DFT results

In₂Al₂As₂PSb (Cm, No. 8) by mTASK -> theoretical E_gap 1.32 eV
BeTl₂SiTe₄, film, in (100) orientation,, around 8 Å in thickness, indices relative to the ordered structure's axes, outermost Te exchanged for Se by HISS -> theoretical E_gap 1.41 eV